crystal; symmetry; theory; largest principal value of the lattice thermal conductivity tensor at room temperature (HSE06) [W/mK]
barium scandium oxide Ba2Sc2O5; Pbam; hybrid DFT (HSE06); 4.27
Ba2HfO4; I4/mmm; hybrid DFT (HSE06); 4.13